| crystal | system | functional | shortest Rh-Al distance (adsorbate Rh, surface Al) [Å] | shortest rhodium-rhodium bond from adsorbate to surface [Å] | Rh-C bond length of the adsorbed species [Å] | longest carbon-hydrogen bond length in the adsorbate [Å] | C–C bond length in the adsorbate [Å] |
|---|---|---|---|---|---|---|---|
| Rh(C<sub>2</sub>H<sub>4</sub>) on the Al/Rh-terminated (110) surface of RhAl at an initial Al(CH<sub>3</sub>) coverage of 4.0 nm⁻² | 1.01 nm² cell | rev-vdW-DF2 | 2.54 | 2.95 | 2.20 | 1.10 | 1.41 |